Compound  Space group  Functional  Remark  Calculated absorption edge offset above E_g [eV]  Absorption threshold for vertical transitions at α = 10 μm⁻¹ [eV]  α_direct at λ = 589 nm [per μm]  Limiting efficiency of a 0.5-micrometre-thick solar cell based on the direct absorption spectrum [%]
CsScNpSe5  Cmcm  r²SCAN+rVV10 shifted to the HSE06 gap  -  0.40  2.06  18  21.2
CaTmCuSe3  Cmcm  r²SCAN shifted to the HSE06 gap  4f levels left out  0.75  3.57  0.00  9.9